IrAl(110)/SiO$_2$(0001) coincidence interface (α-quartz, O-terminated), S on Ir site, lowest-energy site, one solute atom per 1.27 nm², 10:6 surface unit cell match, twist angle 0°, SiO$_2$ strain 1.4% and -0.6%; r2SCAN (remark: an idealized interface, with no sites tried inside the SiO2; the partner has distorted; the host has moments that may be an artifact); shortest S-Ir distance from the solute 2.32 Å; shortest S-Al distance from the solute 2.41 Å; shortest S-O distance from the solute 2.99 Å; Bader charge of the S solute -0.70 e; Hirshfeld magnetic moment of the S solute 0.00 μB; Voronoi volume of the S solute 21.9 Å³